Compound & Symmetry & Method & Remark & E_form [eV atom⁻¹] \\
\hline
Ga3PAsSb & P3m1 & WC & doubtful: it includes the strain energy of another functional's geometry & -0.23 \\
ordered Cs₀.₅Rb₀.₅LiHgTe₂ & Cmm2 & rev-vdW-DF2 & - & -0.77 \\
ordered Ba₀.₅Sr₀.₅ICl & R3m & DFT-r2SCAN & - & -2.44 \\
RhRu₂ & C2/c & DFT-HSE06 & - & 0.01 \\
InHg₂AgSe₄ & I4̄2m & DFT-HSE06 & - & -0.43 \\
ordered W₀.₅Mo₀.₅Si & P2₁/m & PET-OMat-S (machine-learned potential) & - & -0.21 \\
Ru2Al3 & I4/mmm & r2SCAN+SOC & - & -0.77 \\
AgK₃Br₂ & I4/mmm & DFT-HSE06 & - & -1.21 \\
Sr2SnO4 & P21/m & AM05 & - & -2.28 \\
GaInAsSb & P3m1 & DFT-r2SCAN & - & -0.29 \\
TaLaN₂O & Fmm2 & MACE-MPA-0 (machine-learned potential) & - & -2.04 \\
CdSn₂Pb₃Te₆ & C2/m & MS2 & doubtful: it includes the strain energy of another functional's geometry & -0.31 \\
TaCoSi & Cmcm & r2SCAN+rVV10 & - & -0.62 \\
CdLiRbTe₂ & I4̄m2 & PET-OMAD-S (machine-learned potential) & - & -0.85 \\
Pt₇CuGe₂ & Cm & DFT-r2SCAN & - & -0.24 \\
Rh2ZnSi2 & P4/mbm & DFT-HSE06 & - & -0.62 \\
Mg₂BaLi₂Si₂ & R3̄m & PET-OMAD-S (machine-learned potential) & - & -0.32 \\
Li3LuBr6 & R3 & DFT-r2SCAN & - & -1.98 \\
CaC₄Se₄ & I4₁/amd & DFT-r2SCAN & - & 0.13 \\
Al₂GaN₃ & Immm & DFT-r2SCAN & - & -1.06 \\
CaPd2As2P2 & Immm & DFT-PBEsol & - & -0.46 \\
ordered Rb₀.₅Na₀.₅CuSe & P3̄m1 & PET-OMat-S (machine-learned potential) & - & -0.63 \\
Ag2CuSn & P4/mmm & DFT-HSE06 & - & 0.05 \\
SnSiO4 & Cmmm & DFT (LDA) & - & -2.48 \\
RhWO₄ & Cmmm & DFT-r2SCAN & - & -1.68 \\
Ga₃Zr₅HfN₃ & Cm & DFT-r2SCAN & - & -1.24 \\
TlNaRb₂I₄ & P2/m & DFT-HSE06 & - & -1.41 \\
SnZn₄Te₅ & I4/mmm & MACE-MPA-0 (machine-learned potential) & - & -0.20 \\
Lu2AsTe & R-3m & OFR2 & - & -1.48 \\
Ir₆RuHf & P4/mmm & SCAN & - & -0.44 \\
BiZrY & P4/nmm & OFR2 & - & -0.67 \\
MoNbVP₃ & R3 & DFT-r2SCAN & - & -0.87 \\